crystal & system & method & magnetic moment within the MoF6S2's atomic spheres (at 86.5 fs) [μB] & magnetic moment within the MoF6S2's atomic spheres (at 191.11 fs) [μB] & magnetic moment within the MoF6S2's atomic spheres (at 338.22 fs) [μB] \\
\hline
1L MoS$_2$ + 5.7 F nm⁻² & recoil ejection of MoF6S2 from the surface, kick along the outward normal to the group MoF6S2 as a whole, which has 1 Mo-S bond to the surface and whose Mo lies 2.59 Å below the highest atom, 1.40 nm² cell at 0 K, one trajectory after a recoil of 0.5506 eV & r²SCAN molecular dynamics & 0.00 & 0.00 & 0.11 \\